DFT results

Calculations on interstitial O in CsBa2Ta3O10 in P4/mmm (in the growth that favours it most) with r2SCAN with HSE06 band edges yield a formation energy with Fermi level in mid gap of 1.88 eV.
With r2SCAN with HSE06 band edges, we obtain for Zr on Ba's site in Ba7Zr(BO3)6 in R-3 (site 3a at 0 0 0, in the growth that favours it most) (remark: further charges may be stable) a formation energy with Fermi level in mid gap of -1.20 eV.